First-principles data

compound; symmetry; theory; remark; alloy formation enthalpy from the P4/mmm parent compounds CsAlF₄ and CsGaF₄ [meV/atom]
cesium aluminum gallium fluoride Cs₂AlGaF₈; I4/mmm, no. 139; r2SCAN meta-GGA; doubtful: the cell and its end members may not have kept one structure; 0.777